Calculations on Cd3Zn2Te5 (I-4m2, tetragonal) with DFT (PBEsol) yield a mean electron mass of 0.07 electron masses.
With DFT-LDA, we obtain for Ti2NiPd5 (I4/mmm, tetragonal) (remark: doubtful: it includes the strain energy of another functional's geometry) an energy of mixing from TiNi3 and TiPd3 in the Pm-3m structure of 28.12 meV/atom.
With HSE06 hybrid DFT, we obtain for Sr6S5Se (C2/m) (+0.75% biaxial strain in the (001) plane) a longest distance from Se to its first shell of neighbours of 3.097 Å and a strain normal to the (001) plane of -0.565 %.
With DFT (PBEsol), we obtain for Sn5Pb3Si2 (Cm, monoclinic) a density of states within about 0.2 eV of the Fermi level of 0.138 states/eV per atom.